Compound; Case; Functional; Remark; IR intensity per cell with the field normal to the surface [km/mol]
SiO2 (amorphous, surface OH: 4.1 nm⁻²); "band of the Si-O stretch of OH bonded to Si (mixed with the bend of OH bonded to Si; motion of the slab's own bonds; the higher in wavenumber of 2 such; one mode per cell) at the reacting site after the step O-H* + SiH3(NiPr2) → O-SiH3* + HNiPr2, cell area 1.5 nm²"; rev-vdW-DF2; "not checked against measurements; one small patch, and a learned potential made the glass; the product may have lower forms"; 1.0